Calculated properties

Compound & Case & Functional & Remark & Result \\
\hline
CH adlayer on the Si-terminated CoSi2 (111) facet & 1.12 nm² cell & optB88-vdW//rev-vdW-DF2 & not checked against measurements & adsorbate formation energy averaged over the layer, 0.9 nm⁻², with chemical potentials set by CH4(g) and H2(g) 1.95 eV \\
adsorbed CH3CH(CH3)O on the Si/Ti-terminated (0001) surface of Ti5Si3 & 1.44 nm² cell & r²SCAN+rVV10//rev-vdW-DF2 & not checked against measurements; run without spin, with rev-vdW-DF2's change with spin added; the program warned about an electronic state & average formation energy per adsorbate at a coverage of 0.7 nm⁻², relative to gas-phase CH4, H2O and H2 -0.61 eV; average formation energy per adsorbate at a coverage of 1.4 nm⁻², relative to gas-phase CH4, H2O and H2 -0.58 eV; average formation energy per adsorbate at a coverage of 2.8 nm⁻², relative to gas-phase CH4, H2O and H2 -0.20 eV; average formation energy per adsorbate at a coverage of 3.5 nm⁻², relative to gas-phase CH4, H2O and H2 0.02 eV; average formation energy per adsorbate at a coverage of 4.2 nm⁻², relative to gas-phase CH4, H2O and H2 0.20 eV; average formation energy per adsorbate at a coverage of 4.9 nm⁻², relative to gas-phase CH4, H2O and H2 0.40 eV \\
SiF adlayer/C49-TiSi2(021) (Si-terminated, a < c < b) & 1.36 nm² cell & RPBE//rev-vdW-DF2 & not checked against measurements; at best metastable in rev-vdW-DF2 & average formation energy per adsorbate at a coverage of 13.3 nm⁻², relative to gas-phase HF, SiH4 and H2 -0.58 eV \\
adlayer of Cp on Mo/N-terminated β-Mo2N(001) & 1.62 nm² cell & r²SCAN+rVV10//rev-vdW-DF2 & not checked against measurements & adsorbate formation energy averaged over the layer, 0.6 nm⁻², with chemical potentials set by CH4(g) and H2(g) 4.39 eV; adsorbate formation energy averaged over the layer, 1.2 nm⁻², with chemical potentials set by CH4(g) and H2(g) 4.39 eV; adsorbate formation energy averaged over the layer, 1.9 nm⁻², with chemical potentials set by CH4(g) and H2(g) 4.40 eV; adsorbate formation energy averaged over the layer, 2.5 nm⁻², with chemical potentials set by CH4(g) and H2(g) 4.57 eV; adsorbate formation energy averaged over the layer, 3.1 nm⁻², with chemical potentials set by CH4(g) and H2(g) 4.72 eV; adsorbate formation energy averaged over the layer, 3.7 nm⁻², with chemical potentials set by CH4(g) and H2(g) 4.84 eV \\
acac-covered Al3Sc(111) with Al/Sc termination & 1.16 nm² cell, acac: acetylacetonate & rev-vdW-DF2 & not checked against measurements & average formation energy per adsorbate at a coverage of 0.9 nm⁻², relative to gas-phase CH4, H2O and H2 2.91 eV; average formation energy per adsorbate at a coverage of 1.7 nm⁻², relative to gas-phase CH4, H2O and H2 2.90 eV; average formation energy per adsorbate at a coverage of 2.6 nm⁻², relative to gas-phase CH4, H2O and H2 3.02 eV \\
SiH on Ni(111) & 0.85 nm² cell & r²SCAN+rVV10//rev-vdW-DF2 & not checked against measurements; at best metastable in rev-vdW-DF2; lies above a mixture of thinner and denser layers in rev-vdW-DF2 & adsorbate formation energy averaged over the layer, 16.5 nm⁻², with chemical potentials set by SiH4(g) and H2(g) -0.51 eV \\
adlayer of Me-amd on Al-terminated RuAl(100) & 1.07 nm² cell, Me-amd: N,N'-dimethylacetamidinate & optB88-vdW//rev-vdW-DF2 & not checked against measurements; a forced packing, past saturation & average formation energy per adsorbate at a coverage of 4.7 nm⁻², relative to gas-phase CH4, NH3 and H2 3.14 eV; average formation energy per adsorbate at a coverage of 5.6 nm⁻², relative to gas-phase CH4, NH3 and H2 4.43 eV \\
an adlayer of NH on Si-terminated Mo3Si(110) & 1.35 nm² cell & optB88-vdW//rev-vdW-DF2 & not checked against measurements & adsorbate formation energy averaged over the layer, 0.7 nm⁻², with chemical potentials set by NH3(g) and H2(g) -0.42 eV; adsorbate formation energy averaged over the layer, 3.0 nm⁻², with chemical potentials set by NH3(g) and H2(g) -0.48 eV; adsorbate formation energy averaged over the layer, 5.9 nm⁻², with chemical potentials set by NH3(g) and H2(g) -0.49 eV; adsorbate formation energy averaged over the layer, 8.9 nm⁻², with chemical potentials set by NH3(g) and H2(g) -0.40 eV \\
adlayer of Cp on Si-terminated tetragonal MoSi2(112) & 1.65 nm² cell & RPBE//rev-vdW-DF2 & not checked against measurements & adsorbate formation energy averaged over the layer, 4.2 nm⁻², with chemical potentials set by CH4(g) and H2(g) 6.79 eV; adsorbate formation energy averaged over the layer, 4.8 nm⁻², with chemical potentials set by CH4(g) and H2(g) 7.01 eV \\
N overlayer of adatoms on Si-terminated Mo5Si3(110) & 1.01 nm² cell & rev-vdW-DF2 & not checked against measurements; lies above a mixture of thinner and denser layers in rev-vdW-DF2 & E_f per adsorbate at 4.0 nm⁻² (average, referenced to N2(g)) -0.76 eV; E_f per adsorbate at 6.0 nm⁻² (average, referenced to N2(g)) -0.62 eV; E_f per adsorbate at 8.0 nm⁻² (average, referenced to N2(g)) -0.55 eV \\
Cl adatom layer on the (111) face of iridium & 1.03 nm² cell & r²SCAN+rVV10//rev-vdW-DF2 & - & E_f per adsorbate at 9.7 nm⁻² (average, referenced to Cl2(g)) -1.69 eV; E_f per adsorbate at 10.7 nm⁻² (average, referenced to Cl2(g)) -1.57 eV; E_f per adsorbate at 11.6 nm⁻² (average, referenced to Cl2(g)) -1.45 eV; E_f per adsorbate at 15.5 nm⁻² (average, referenced to Cl2(g)) -0.89 eV \\
an adlayer of SiH3 on Si-terminated TaSi2(10-12) & 1.53 nm² cell & rev-vdW-DF2 & not checked against measurements; at best metastable in rev-vdW-DF2 & adsorbate formation energy averaged over the layer, 6.5 nm⁻², with chemical potentials set by SiH4(g) and H2(g) -0.67 eV \\
Cl adatom overlayer on Al/Ir-terminated IrAl(110) & 1.02 nm² cell & r²SCAN+rVV10//rev-vdW-DF2 & not checked against measurements & E_f per adsorbate at 1.0 nm⁻² (average, referenced to Cl2(g)) -2.07 eV; E_f per adsorbate at 2.9 nm⁻² (average, referenced to Cl2(g)) -2.14 eV; E_f per adsorbate at 4.9 nm⁻² (average, referenced to Cl2(g)) -2.15 eV; E_f per adsorbate at 5.9 nm⁻² (average, referenced to Cl2(g)) -2.16 eV; E_f per adsorbate at 6.8 nm⁻² (average, referenced to Cl2(g)) -2.12 eV; E_f per adsorbate at 7.8 nm⁻² (average, referenced to Cl2(g)) -2.07 eV \\
adsorbed SiH3 on Si-terminated PtSi(011), with lattice axes ordered b < a < c & 1.58 nm² cell & optB88-vdW//rev-vdW-DF2 & not checked against measurements; the surface itself rearranges; a forced packing, past saturation & adsorbate formation energy averaged over the layer, 10.8 nm⁻², with chemical potentials set by SiH4(g) and H2(g) 0.21 eV \\
adsorbed CH3O on the Co/Si-terminated (100) surface of CoSi & 1.17 nm² cell & rev-vdW-DF2 & not checked against measurements; the surface itself rearranges; at best metastable in rev-vdW-DF2 & average formation energy per adsorbate at a coverage of 8.5 nm⁻², relative to gas-phase CH4, H2O and H2 0.46 eV; average formation energy per adsorbate at a coverage of 10.2 nm⁻², relative to gas-phase CH4, H2O and H2 0.71 eV; average formation energy per adsorbate at a coverage of 11.1 nm⁻², relative to gas-phase CH4, H2O and H2 0.87 eV \\
SiCl on Pt(111) & 1.29 nm² cell & RPBE//rev-vdW-DF2 & the surface itself rearranges & average formation energy per adsorbate at a coverage of 4.7 nm⁻², relative to gas-phase SiH4, HCl and H2 -2.45 eV; average formation energy per adsorbate at a coverage of 7.8 nm⁻², relative to gas-phase SiH4, HCl and H2 -2.04 eV \\
layer of CH3C adsorbed on the silicon-terminated (210) face of TiSi (indexed with b < c < a) & 0.97 nm² cell & optB88-vdW//rev-vdW-DF2 & not checked against measurements & adsorbate formation energy averaged over the layer, 7.2 nm⁻², with chemical potentials set by CH4(g) and H2(g) 1.96 eV; adsorbate formation energy averaged over the layer, 8.2 nm⁻², with chemical potentials set by CH4(g) and H2(g) 2.02 eV \\
Al(CH3) adsorbed on Al-terminated θ-CuAl2(001) & 1.46 nm² cell & RPBE//rev-vdW-DF2 & not checked against measurements; the surface itself rearranges; lies above a mixture of thinner and denser layers in rev-vdW-DF2 & integral formation energy per adsorbate at 2.7 nm⁻², Al(s)/CH4(g)/H2(g) references 0.33 eV; integral formation energy per adsorbate at 4.1 nm⁻², Al(s)/CH4(g)/H2(g) references 0.39 eV \\
adsorbed CHC on the Al/Rh-terminated (110) surface of RhAl & 1.01 nm² cell & rev-vdW-DF2 & not checked against measurements; the surface itself rearranges; at best metastable in rev-vdW-DF2 & adsorbate formation energy averaged over the layer, 10.9 nm⁻², with chemical potentials set by CH4(g) and H2(g) 4.24 eV \\
CH2CHCH2 on Mo(321) & 1.11 nm² cell & rev-vdW-DF2 & - & adsorbate formation energy averaged over the layer, 0.9 nm⁻², with chemical potentials set by CH4(g) and H2(g) 1.03 eV; adsorbate formation energy averaged over the layer, 1.8 nm⁻², with chemical potentials set by CH4(g) and H2(g) 1.04 eV; adsorbate formation energy averaged over the layer, 2.7 nm⁻², with chemical potentials set by CH4(g) and H2(g) 1.12 eV; adsorbate formation energy averaged over the layer, 3.6 nm⁻², with chemical potentials set by CH4(g) and H2(g) 1.23 eV; adsorbate formation energy averaged over the layer, 4.5 nm⁻², with chemical potentials set by CH4(g) and H2(g) 1.68 eV; adsorbate formation energy averaged over the layer, 5.4 nm⁻², with chemical potentials set by CH4(g) and H2(g) 2.01 eV \\
SiF* adlayer on Si-terminated ZrSi2(021) (cell axes c < a < b) & 0.92 nm² cell & r²SCAN+rVV10//rev-vdW-DF2 & not checked against measurements; the surface itself rearranges & average formation energy per adsorbate at a coverage of 12.0 nm⁻², relative to gas-phase HF, SiH4 and H2 -1.21 eV \\
ethylcyclopentadienyl (EtCp) adlayer on Ru(10-15) & 1.35 nm² cell & optB88-vdW//rev-vdW-DF2 & not checked against measurements; a forced packing, past saturation & adsorbate formation energy averaged over the layer, 3.7 nm⁻², with chemical potentials set by CH4(g) and H2(g) 5.34 eV; adsorbate formation energy averaged over the layer, 4.4 nm⁻², with chemical potentials set by CH4(g) and H2(g) 5.91 eV \\
Hf* on Hf/N-terminated HfN(100) & 1.03 nm² cell & r²SCAN+rVV10//rev-vdW-DF2 & not checked against measurements; lies above a mixture of thinner and denser layers in rev-vdW-DF2; the program warned about an electronic state; may be too high, as it was run without spin & average formation energy per adsorbate at a coverage of 1.9 nm⁻², relative to bulk Hf 1.58 eV; average formation energy per adsorbate at a coverage of 3.9 nm⁻², relative to bulk Hf 0.96 eV; average formation energy per adsorbate at a coverage of 5.8 nm⁻², relative to bulk Hf 0.65 eV; average formation energy per adsorbate at a coverage of 6.8 nm⁻², relative to bulk Hf 0.54 eV; average formation energy per adsorbate at a coverage of 7.8 nm⁻², relative to bulk Hf 0.34 eV \\
SiF on W(110) & 1.14 nm² cell & r²SCAN+rVV10//rev-vdW-DF2 & the program warned about an electronic state & average formation energy per adsorbate at a coverage of 13.2 nm⁻², relative to gas-phase HF, SiH4 and H2 -2.36 eV \\
adsorbed (CH3)3CN layer on N-terminated ε-phase TaN(10-11) & 1.12 nm² cell & rev-vdW-DF2 & not checked against measurements & average formation energy per adsorbate at a coverage of 0.9 nm⁻², relative to gas-phase CH4, NH3 and H2 0.56 eV; average formation energy per adsorbate at a coverage of 1.8 nm⁻², relative to gas-phase CH4, NH3 and H2 0.59 eV; average formation energy per adsorbate at a coverage of 2.7 nm⁻², relative to gas-phase CH4, NH3 and H2 0.72 eV; average formation energy per adsorbate at a coverage of 3.6 nm⁻², relative to gas-phase CH4, NH3 and H2 0.80 eV \\
layer of O adatoms on the Ni-terminated (100) face of delta-phase Ni2Si (axes b < a < c) & 1.05 nm² cell & rev-vdW-DF2 & not checked against measurements; the surface itself rearranges; may be far too high, as forms that rebuild the surface were set aside & E_f per adsorbate at 12.4 nm⁻² (average, referenced to O2(g)) -2.44 eV; E_f per adsorbate at 13.4 nm⁻² (average, referenced to O2(g)) -2.37 eV \\
adsorbed OH on the Ni/Si-terminated (111) surface of NiSi & 1.16 nm² cell & RPBE//rev-vdW-DF2 & not checked against measurements & adsorbate formation energy averaged over the layer, 0.9 nm⁻², with chemical potentials set by H2O(g) and H2(g) -1.09 eV; adsorbate formation energy averaged over the layer, 3.5 nm⁻², with chemical potentials set by H2O(g) and H2(g) -1.01 eV; adsorbate formation energy averaged over the layer, 5.2 nm⁻², with chemical potentials set by H2O(g) and H2(g) -0.92 eV; adsorbate formation energy averaged over the layer, 6.9 nm⁻², with chemical potentials set by H2O(g) and H2(g) -0.83 eV; adsorbate formation energy averaged over the layer, 8.6 nm⁻², with chemical potentials set by H2O(g) and H2(g) -0.73 eV; adsorbate formation energy averaged over the layer, 10.4 nm⁻², with chemical potentials set by H2O(g) and H2(g) -0.62 eV \\
adsorbed Al(CH3) on the Al/Co-terminated (110) surface of CoAl & 0.91 nm² cell & optB88-vdW//rev-vdW-DF2 & not checked against measurements & integral formation energy per adsorbate at 1.1 nm⁻², Al(s)/CH4(g)/H2(g) references -1.01 eV; integral formation energy per adsorbate at 2.2 nm⁻², Al(s)/CH4(g)/H2(g) references -1.06 eV; integral formation energy per adsorbate at 3.3 nm⁻², Al(s)/CH4(g)/H2(g) references -1.07 eV; integral formation energy per adsorbate at 4.4 nm⁻², Al(s)/CH4(g)/H2(g) references -1.10 eV; integral formation energy per adsorbate at 6.6 nm⁻², Al(s)/CH4(g)/H2(g) references -1.07 eV; integral formation energy per adsorbate at 7.7 nm⁻², Al(s)/CH4(g)/H2(g) references -0.97 eV \\
atomic Ti overlayer on the Al-terminated γ-TiAl(110) surface & 1.37 nm² cell & optB88-vdW//rev-vdW-DF2 & not checked against measurements; the surface itself rearranges & average formation energy per adsorbate at a coverage of 18.3 nm⁻², relative to bulk Ti 0.14 eV \\
aluminum adlayer on aluminum-terminated Al3Ta(110) & 1.4 nm² cell & optB88-vdW//rev-vdW-DF2 & not checked against measurements; lies above a mixture of thinner and denser layers in rev-vdW-DF2 & average formation energy per adsorbate at a coverage of 15.1 nm⁻², relative to bulk Al 0.02 eV \\
O overlayer of adatoms on Al-terminated Al3Ti(110) & 1.4 nm² cell & optB88-vdW//rev-vdW-DF2 & not checked against measurements & E_f per adsorbate at 0.7 nm⁻² (average, referenced to O2(g)) -4.42 eV \\
layer of OH adsorbed on the silicon-terminated (210) face of HfSi (indexed with b < c < a) & 1.07 nm² cell & optB88-vdW//rev-vdW-DF2 & not checked against measurements; the surface itself rearranges; at best metastable in rev-vdW-DF2 & adsorbate formation energy averaged over the layer, 13.1 nm⁻², with chemical potentials set by H2O(g) and H2(g) -1.03 eV; adsorbate formation energy averaged over the layer, 15.0 nm⁻², with chemical potentials set by H2O(g) and H2(g) -1.01 eV \\